Within PET-OMat-S (machine-learned potential), a neutral Ge monovacancy (site 2 of 5) in monoclinic SiGe₅N₈ [Pm, #6] (28-site supercell, all Δμ = 0 relative to the elemental phases) is found to have a formation energy of 8.86 eV.
Within WC, cubic TaNb₃ intermetallic [Fm-3m, #225] is found to have a DOS near E_F (about ±0.4 eV) of 1.385 states/eV per atom.
Within GGA-PBE, the (10-10) surface plane of rhombohedral NiFe intermetallic [R-3m, #166] (4.4-Å-thick slab) is found to have a mean nearest-neighbour distance of 2.409 Å, a film thickness (nucleus to nucleus) of 3.332 Å and a minimum nearest-neighbour distance of 2.359 Å.
Within LDA, Mg3NP [Pnma] is found to have an average electron effective mass of 0.27 mₑ.